Calculated properties

Q: What does RPBE give for the (10-11) surface of hexagonal Ni3P4Ru3Sc in P-6m2?
A: The adsorption energy of C by RPBE is 2.18 eV, the adsorption energy of O by RPBE is -0.50 eV and the adsorption energy of C less that of O by RPBE is 2.68 eV.

Task: estimate the RPBE result for the (110) surface of B2 NiAl in Pm-3m.
Answer: adsorption energy of C by RPBE 2.79 eV